DFT results

FeHf3Sc3Te2 (Amm2, orthorhombic) / PBE / density: 8.505 g/cm³